Computed values

r²SCAN on HSE06 geometries predicts that a pair made of C at an interstitial site and F at an interstitial site in diamond cubic Si in Fd-3m, cubic (charge 0, spin 1/2, about Cs symmetry, nucleus: Si with 1 C at 1.87 Å and 3 Si at 2.32 to 2.47 Å, 1.87 Å from the atom with the most spin) (remark: sensitive to the k-mesh) has a net spin on the atom (in its Voronoi cell) of 0.006 electrons.